DFT results

According to DFT-PBEsol, La3YIn4S12 [Pm] has a compression modulus of 71 GPa.
According to DFT (r2SCAN), ordered Ga<sub>0.75</sub>Al<sub>0.25</sub>As [No. 6] has an average distance between As and its 4 nearest neighbours of 2.455 Å.
At the r2SCAN+D3(BJ) level, NaRa2O6Br [Fm-3m] (on the lattice of NaRa2O6I) (remark: doubtful) shows an average ε<sub>∞</sub> of 3.642 and a zero-frequency electronic refractive index (directional average) of 1.908.
At the DFT (r2SCAN) level, LaRu<sub>2</sub>Ge<sub>2</sub> [No. 139] shows a basal-plane resistivity due to electron-phonon scattering at room temperature of 30.65 uOhm cm, a phonon-limited resistivity along the c axis at room temperature of 11.22 uOhm cm, a λ<sub>ep</sub> of 0.253 and an electron mean free path at room temperature of 9.355 nm.